1. ferroelectric o-phase (Pca21) ZrO2 (001) layer between two grounded Pt (110) contacts, 8 cation planes thick, fcc Pt strained to fit the film, abrupt single-domain model, polarization counted from cubic fluorite, polarized from bottom to top, with one O moved from the film's outermost layer into the electrode at the top interface, one per 80 Å², neutral cell: r2SCAN+rVV10 (remark: not checked against measurements; the electrode is strained by up to 5.3%; an electrode reconstructed; the defect may be spread over several sites) minimum vacancy–zirconium separation after structural relaxation 1.91 Å, minimum vacancy–platinum separation after structural relaxation 1.75 Å, minimum vacancy–oxygen separation after structural relaxation 2.15 Å, distance from the moved O to the nearest Pt after relaxation 2.01 Å
2. a shorted capacitor of polar (Pca21) Hf0.5Zr0.5O2 (111) between Pt(111) electrodes, 6 cation planes thick, ordered alloy, fcc Pt strained to fit the film, abrupt single-domain model, polarization counted from cubic fluorite, polarized from bottom to top, with one O vacancy just under cation plane 6 from the bottom (by its place in the cubic fluorite), on a site that is fourfold in the bulk, one per 45 Å², neutral cell: r2SCAN+rVV10 (remark: not checked against measurements; an electrode reconstructed) minimum vacancy–zirconium separation after structural relaxation 2.34 Å, minimum vacancy–oxygen separation after structural relaxation 2.02 Å, minimum vacancy–hafnium separation after structural relaxation 2.32 Å